Computed values

[r2SCAN] SrHf(AsO4)2 (C2/m): theoretical density = 5.07 g/cm3, E_compound − E_competing phases = 7 meV/atom, cohesive energy E_c = 5.45 eV per atom
[r2SCAN] NbAs (Fm-3m): theoretical density = 7.67 g/cm3, cohesive energy E_c = 4.99 eV per atom, N(E_F) = 0.863 per eV per atom; vs experiment: NbAs (tetragonal, I41md): density 7.93 g/cm³
[r2SCAN+rVV10] Cs2HfF6 (P-3m1): theoretical density = 5.48 g/cm3, E_compound − E_competing phases = -40 meV/atom, cohesive energy E_c = 5.27 eV per atom
[r2SCAN] Cu3Mn4ThO12 (Im-3): theoretical density = 7.02 g/cm3, E_compound − E_competing phases = 9 meV/atom, cohesive energy E_c = 5.23 eV per atom, N(E_F) = 0.21 per eV per atom
[r2SCAN] dolomite-type SrSn(BO3)2 (R-3): theoretical density = 4.51 g/cm3, E_compound − E_competing phases = -17 meV/atom, cohesive energy E_c = 6.07 eV per atom
[r2SCAN] MoZn5 (No. 71): theoretical density = 8.20 g/cm3, E_compound − E_competing phases = 50 meV/atom, cohesive energy E_c = 2.17 eV per atom, N(E_F) = 0.37 per eV per atom
[r2SCAN+rVV10] In4SeS5 (No. 156): theoretical density = 4.72 g/cm3, E_compound − E_competing phases = 22 meV/atom, cohesive energy E_c = 3.60 eV per atom
[r2SCAN] Pd23AuSb12Te12 (No. 146): theoretical density = 9.12 g/cm3, E_compound − E_competing phases = 14 meV/atom, cohesive energy E_c = 3.62 eV per atom, N(E_F) = 0.44 per eV per atom
[r2SCANh] CaAuBi (No. 216): theoretical density = 9.05 g/cm3, E_compound − E_competing phases = -118 meV/atom
[r2SCAN] rock-salt ZnO (Fm-3m): theoretical density = 6.95 g/cm3, cohesive energy E_c = 3.69 eV per atom; vs experiment: density 6.91 g/cm³ (rock salt); ZnO (P63mc): cohesive energy 173.8 kcal/mol
[r2SCAN] BaNb8O14 (No. 55): theoretical density = 6.39 g/cm3, E_compound − E_competing phases = -26 meV/atom, cohesive energy E_c = 6.83 eV per atom
[r2SCAN] Y6BiSe3 (P21/m): theoretical density = 5.87 g/cm3, E_compound − E_competing phases = 60 meV/atom, cohesive energy E_c = 4.84 eV per atom, N(E_F) = 0.46 per eV per atom